Crystal, Space group, System, Method, Remark, Result
amorphous InGaZnO4 with 6.9 OH per nm², -, "O atom (in C2H6GaO; bonded to H and Ga, and to Ga of the surface; donating an H bond to O) of the adsorbed product of the step O-GaEt2* + H2O → O-GaEt(OH)* + C2H6 (earlier: GaEt3 binds at O-H and loses Et as C2H6), coverage 0.86 per nm²", PBEsol ΔSCF on r2SCAN+rVV10 geometries, "its lab check passed, but had no case like this; one small patch, and a learned potential made the glass; the surface is metastable, as it has a lower form; the product may have lower forms", "O 1s core ionization energy (relative to the vacuum level of the surface with no adsorbate, calibrated using one experimental peak) 536.30 eV; E_B(O 1s) − E_B(substrate O 1s) 1.65 eV"
diffusion of the pair of substitutional Si and a vacancy on Ti sites along the Σ13 (510)[001] symmetric tilt grain boundary in rock-salt TiN, -, -, GGA-PBEsol, not checked against measurements; not relaxed in its magnetic state, defect formation energy at the boundary minus that of the same defect in bulk TiN -1.20 eV
cuprite cuprous oxide, -, "migration of the S interstitial, path: the lowest for long-range travel, charge 0", GGA-PBEsol, a rival form or path lies close; an unconfirmed saddle; depends on the cell's size; not checked against measurements, migration volume (positive if pressure raises the barrier) -12.0 Å^3
the reaction Si3H8* → SiH3SiHSiH3* + H* on Si-terminated tetragonal MoSi2(112) precovered with 1.8 C6H6 per nm², -, 1.65 nm² cell, RPBE//rev-vdW-DF2, -, energy of the activated complex relative to the reactant in the gas phase 1.31 eV
a free-standing (100) film of 6 cation layers cut from polar orthorhombic (Pca21) Hf0.5Zr0.5O2, -, "polar axis c, Hf and Zr in alternate planes, 1×2 cell, bare, doped with 1 La for Hf and 1 F for O per 51 Å² cell, dopants in the outermost cation layer at the face with the lower vacuum level before doping", r2SCAN+rVV10, not checked against measurements; the doped film is only metastable, smallest La-to-F distance r_min 2.50 Å; mean change of the bond vectors well away from the dopants 0.01 Å
isolated In adatom at the A-type step (square microfacet) of Al(111), -, -, r2SCAN+rVV10, -, shortest distance to an Al atom at the bottom of the step 2.92 Å; size of the Hirshfeld local spin moment at the step foot 0.00 μ_B
(110) surface of RuAl with 9.0 terrace F per nm², -, "etch step *RuF4 + *F → RuF5(g) (the Ru is an adatom, and takes F from the terrace), surface area of 1.00 nm² per cell", rev-vdW-DF2//r2SCAN+rVV10, not checked against measurements; its electronic state is in doubt; other bonds change too; r2SCAN+rVV10's magnetism here may be an artefact; the initial surface has a lower form; the open-shell product is less sure, reaction energy to the separated products 4.45 eV
amorphous indium-gallium oxide (2:1 In:Ga), -, "Ga atom (neighbours O at 1.80, 1.88 and 1.90 Å; H at 1.73 Å; nearest metal In at 3.21 Å; 1.73 Å from the defect) at an O vacancy holding one H (charge +1; as H on metal; the missing O was bonded to 2 In and 1 Ga; nearest metals Ga at 1.9 Å, In at 2.1 Å, In at 2.2 Å, In at 3.4 Å and In at 3.6 Å)", r2SCAN ΔSCF, "not checked against measurements; a learned potential made the glass; without the cell's charged background, about 0.2 eV higher per unit of positive charge", ΔBE(Ga 2p) relative to the Ga mean in the defect-free film 0.52 eV
amorphous In-Ga-Zn oxide (In:Ga:Zn = 1:1:2), -, "O atom (bonded to 1 In, 1 Ga and 1 Zn; 3.41 Å from the defect) at interstitial H (charge -1; as H on metal; nearest metals Zn at 1.6 Å, Ga at 1.7 Å, Ga at 3.5 Å, In at 3.5 Å and In at 3.6 Å)", LAK on r2SCAN geometries, such values missed their lab check; a learned potential made the glass; usually not the lowest form at this charge, ¹⁷O NMR quadrupolar coupling parameter C_Q 4.41 MHz
wurtzite GaN, P63mc, "Zn on Ga's site next to interstitial H, in its lowest form at each charge", r²SCAN, not checked against measurements, "relaxation volume in charge state 0 6.8 Å^3; formation energy sensitivity to equibiaxial tensile strain in the (001) plane for the defect with charge 0, ∂E_form/∂ε -87 meV/%; dE_f/dε (uniaxial stress ∥ [100], tensile ε > 0, q = 0) -29 meV/%"
Nb on Mo's site beside O on Te's site in free-standing monolayer 2H-MoTe₂, -, -, HSE, such values missed their lab check, E(−/0) - E_VBM 0.61 eV; E_CBM - E(−/0) 0.96 eV; absolute (0/-1) transition level (vacuum level = 0) -4.60 eV
the gas-phase abstraction Ru(cymene)(chd) + CH3 → Ru(cyclo[C(C(CH3)2)CHCHC(CH3)CHCH])(chd) + CH4, -, "chd: 1,3-cyclohexadiene, cymene: p-cymene", r2SCAN-D4//ωB97X-D3(BJ), the same calculation in ωB97M-V missed its lab check on transition metals' reaction enthalpies, enthalpy of reaction at 298 K -78.7 kJ/mol
VN, P-6m2, "Ta migration by the vacancy mechanism, on V's site, paired with a vacancy of V", RPBE on r2SCAN geometries, not checked against measurements, "E_b(solute–vacancy), with E_b > 0 for attraction 0.57 eV"
Ta at the Σ17 (410)[001] symmetric tilt grain boundary in fcc Cu, -, "substitutional solute on the Cu site, 3.79 atoms nm⁻²", LAK + Landauer transport, the same calculation in r2SCAN missed its lab check on pure metals' clean boundaries; may not be converged, increase in resistance-area product over the clean boundary 0.439 fΩ m²; area-specific resistance 0.572 fΩ m²; R̄ 39.3 %; conductance per area from the Landauer formula 0.6872 ×10¹⁵ S/m²
amorphous In-Ga-Zn oxide (In:Ga:Zn = 5:1:6), -, "Zn atom (bonded to 4 O; 2.83 Å from the defect) at an O vacancy holding one H (charge +1; as H on metal; the missing O was bonded to 2 In and 2 Zn; nearest metals Zn at 1.7 Å, In at 2.0 Å, In at 2.6 Å, Zn at 2.8 Å and Zn at 3.0 Å)", HSE06 on r2SCAN geometries, such values missed their lab check; a learned potential made the glass, nuclear quadrupole coupling constant C_Q of ⁶⁷Zn 44.0 MHz
monoclinic ZrO2, P21/c, "Ge on Zr's site next to a vacancy of O, charge -1, spin 1/2, on the O site with 3 Zr at a mean 2.09 Å, about C1 symmetry, nucleus: Ge with 2 O at 1.88 to 1.93 Å, part of the defect and with the most spin", PBEsol on HSE06 geometries, the isotropic part lacks core polarization, ⁷³Ge isotropic HF parameter a -223 MHz; b(⁷³Ge) (hyperfine tensor with A∥ = a + 2b) -21.4 MHz
β-Si₃N₄(0001) functionalized with NH₂ at 6.0/nm² and NH at 6.0/nm², -, "band of the N-H stretch of NH bonded to two Si (one mode per cell) at the reacting site after the step N-H* + HfBr4 → N-HfBr3* + HBr, in-plane cell area of 1.5 nm²", GGA-PBEsol, not checked against measurements; the product may have lower forms, per-cell infrared absorption intensity for light polarized normal to the surface 1.5 km/mol
HfSiO4, I41/amd, "Ge migration by the interstitial mechanism, path: the lowest for long-range travel along one line, charge +4", r²SCAN, depends on the cell's size; a rival form or path lies close; not checked against measurements, "migration volume (positive if pressure raises the barrier) -0.9 Å^3; biaxial strain sensitivity of the activation energy for migration, (001) plane, tension positive 8 meV/%; lowest (signed) strain coefficient of the migration energy among orientations, under uniaxial tension along [100] -25 meV/%; largest (most positive) strain coefficient of the migration energy among orientations, under uniaxial tension along [100] 33 meV/%"
gaseous InH2(NMe3), -, name: dihydrido(trimethylamine)indium, binary-encounter-Bethe (BEB) theory on G0W0 levels//ωB97X-D3(BJ), not checked against measurements, Maxwellian-averaged ionization rate coefficient at an electron temperature of 2 eV 1.3e-15 m³/s; Maxwellian-averaged ionization rate coefficient at an electron temperature of 3 eV 6.5e-15 m³/s; Maxwellian-averaged ionization rate coefficient at an electron temperature of 5 eV 3.1e-14 m³/s; Maxwellian-averaged ionization rate coefficient at an electron temperature of 10 eV 1.3e-13 m³/s
trimolybdenum silicide, "Pm3̄n, No. 223", "freestanding 1.16-nm-thick (100)-oriented thin film, 9-layer slab, Mo/Si-terminated on both sides, transport along the lower-conductivity in-plane <100> direction at 300 K", PBEsol + non-self-consistent spin-orbit coupling on rescaled r2SCAN geometries, not checked against measurements, "ballistic conductance divided by width (G_b/W) 10.1 G₀/nm; Sharvin conductance per unit area 0.677 ×10¹⁵ S/m²; ratio of ballistic conductance per cross-sectional area to that of the bulk 0.841; relative conductivity σ/σ_bulk (constant-τ approximation, same τ for both) 0.544"
a-In–Ga–Zn–O with cation ratio In:Ga:Zn = 3:2:1, -, "O atom (bonded to 3 In and 1 Zn; 3.76 Å from the defect) at an O vacancy with one H 2.9 Å away (charge -1; as H on metal; the missing O was bonded to 1 In, 1 Ga and 2 Zn; the metals nearest to the vacant site are Ga at 1.7 Å, In at 1.9 Å, Zn at 2.2 Å, Zn at 2.3 Å and In at 3.6 Å)", r²SCAN, "not checked against measurements; a learned potential made the glass; it may ionize in a larger cell; metals trap two of the electrons, and in HSE06 such forms are almost never as stable as charge +1; without the cell's charged background, about 0.2 eV higher per unit of positive charge; with the core hole its sign may differ", initial-state O 1s core-level shift (CLS) from the mean O binding energy in the defect-free film -0.63 eV; defect-induced initial-state shift in the O 1s binding energy of the same atom -0.43 eV
"HfO₂, tetragonal, S.G. P42/nmc, cation sites 9.38% Sc and 9.38% V", -, "relaxed lattice parameters and positions (zero stress), one Hf₂₆Sc₃V₃O₆₄ SQS, no configurational averaging", r2SCAN+rVV10, "the tetragonal cell is distorted, and is tetragonal only on average", cell volume per cation 32.94 Å^3
the reaction CH3CHCH* → CH2CHCH* + H* on Al-terminated NiAl(100), -, -, RPBE//rev-vdW-DF2, -, activation energy from the adsorbed reactant 1.08 eV
zinc telluride, -, "point defect O_Te, 1×10²⁰ cm⁻³ neutral defects, O displaced from the lattice site after relaxation", HSE06 (partly with r2SCAN force constants) + T-matrix and Boltzmann transport, the same calculation in r2SCAN missed its lab check, ⟨τ_ph-def⁻¹⟩ at 0.5 THz 0.44 ns⁻¹; ⟨τ_ph-def⁻¹⟩ at 1 THz 15 ns⁻¹; ⟨τ_ph-def⁻¹⟩ at 1.5 THz 47 ns⁻¹; ⟨τ_ph-def⁻¹⟩ at 2 THz 79 ns⁻¹